1. reduced-density amorphous InGaZnO₄ (ρ = 4.75 g cm⁻³), Zn atom (bonded to 5 O; 3.52 Å from the defect) at interstitial H (charge -1; as H on metal; nearest metals Ga at 1.6 Å, Ga at 3.3 Å, Zn at 3.5 Å, Zn at 3.5 Å and Ga at 3.6 Å): r2SCAN (remark: such values missed their lab check; a learned potential made the glass; usually not the lowest form at this charge; includes a lasting rearrangement of the glass) quadrupole coupling C_Q of ⁶⁷Zn 16.7 MHz, field-gradient asymmetry η 0.87